Computed values

adsorbed Si atom on Si-terminated YSi(110) (CrB structure), bulk-terminated, minimum-surface-energy termination | RPBE (remark: not checked against measurements; uses lower magnetic states in which it wasn't relaxed; this ideal face wouldn't be stable in equilibrium) | effective formation energy, measured from the perfectly stoichiometric bulk crystal at 300 °C: 0.51 eV
Al vacancy on Al-terminated D513 Ni2Al3(10-10), bulk-terminated, minimum-surface-energy termination | DFT (PBEsol) (remark: not checked against measurements) | effective formation energy, measured from the perfectly stoichiometric bulk crystal at 300 °C: 0.87 eV
rhodium silicide (space group P2_13), paired Rh and Si vacancies | RPBE (remark: the same calculation in r2SCAN missed its lab check on diffusion in compounds) | effective formation energy at 300 °C and exact stoichiometry: 1.87 eV
single silicon atom adsorbed on the Ca/Si-terminated (001) face of CaSi in the CrB structure, unreconstructed | RPBE (remark: not checked against measurements; this ideal face wouldn't be stable in equilibrium) | effective formation energy, measured from the perfectly stoichiometric bulk crystal at 300 °C: 0.13 eV
Al2La (space group Fd-3m), vacancy on the Al sublattice (V_Al) | r2SCAN meta-GGA (remark: this method missed its lab check on diffusion in compounds) | effective formation energy at 300 °C and exact stoichiometry: 1.38 eV
Mo vacancy on Al/Mo-terminated A15 Mo3Al(100), bulk-terminated, minimum-surface-energy termination | DFT (PBEsol) (remark: not checked against measurements; this ideal face wouldn't be stable in equilibrium) | effective formation energy, measured from the perfectly stoichiometric bulk crystal at 300 °C: 1.08 eV
Pd2Al3 (space group P-3m1), Al on Pd's site paired with one Pd vacancy | RPBE (remark: the same calculation in r2SCAN missed its lab check on diffusion in compounds) | effective formation energy at 300 °C and exact stoichiometry: 1.19 eV
single Sc adatom on the Sc-terminated (100) surface of C15-Al2Sc, bulk-terminated, minimum-surface-energy termination | DFT (PBEsol) (remark: not checked against measurements; its lowest form is Sc on Al's site plus Al adatom; this ideal face wouldn't be stable in equilibrium) | effective formation energy, measured from the perfectly stoichiometric bulk crystal at 300 °C: 0.55 eV